{"formula": "the reaction Ru(dmpd)2* → Ru(CH3C(CH2)CC(CH2)CH3)(dmpd)* + H* on Ru(10-11)", "case": "dmpd: 2,4-dimethylpentadienyl", "xc": "RPBE//rev-vdW-DF2", "remark": "the barrier may be far too high, as the path may not begin at the reactant's lowest pose; the reactant is unbound in this method, so this means little", "forward barrier Ea,fwd, referenced to the adsorbed reactant [eV]": 0.93}
{"formula": "chlorine-passivated germanium (111) surface", "case": "reaction BH3(g) + Cl* → BH2* + HCl(g) (exchange with a surface group; the two bonds swap partners) at a surface Ge atom, lateral cell area of 1.25 nm²", "xc": "rev-vdW-DF2//r2SCAN+rVV10", "remark": "not checked against measurements", "Ea from the adsorbed state [eV]": 1.70, "TS energy vs. separated reactants [eV]": 1.48, "reverse barrier height with respect to the products in their adsorbed state [eV]": 1.45, "overall kinetic barrier for reaction and desorption (largest cumulative climb between any state and a later one) [eV]": 1.70}
{"formula": "amorphous form of Ga2O3", "case": "O atom (bonded to 3 Ga; 2.84 Å from the defect) at interstitial H (charge -1; as H on metal; nearest metals Ga at 1.7 Å, Ga at 1.8 Å, Ga at 2.6 Å, Ga at 2.9 Å and Ga at 3.2 Å)", "xc": "r²SCAN", "remark": "not checked against measurements; a learned potential made the glass; usually not the lowest form at this charge; without the cell's charged background, about 0.2 eV higher per unit of positive charge; with the core hole its sign may differ", "initial-state chemical shift of the O 1s binding energy from its mean in the defect-free film [eV]": -0.20, "O 1s binding energy shift in the initial-state approximation, relative to the same atom without the defect [eV]": -0.57}
{"formula": "monoclinic ZrO2", "sg": "P21/c", "case": "(Si_Zr–Ge_Zr) defect complex, charge -2, C1 symmetry, local vibrational mode: the 2nd highest of 3", "xc": "r²SCAN", "remark": "its lab check passed, but had no case like this; the structure may be metastable in r2SCAN", "harmonic wavenumber [cm-1]": 906, "harmonic LVM frequency ω with ³⁰Si instead of ²⁸Si as the defect Si atom [cm-1]": 897}